Calculated properties

Q: What does r²SCAN give for MnRuP (manganese ruthenium phosphide) (#189)?
A: The average Bader volume of Mn is 10.2 Å³, the average Bader volume of Ru is 15.2 Å³ and the average Bader volume of P is 14.7 Å³.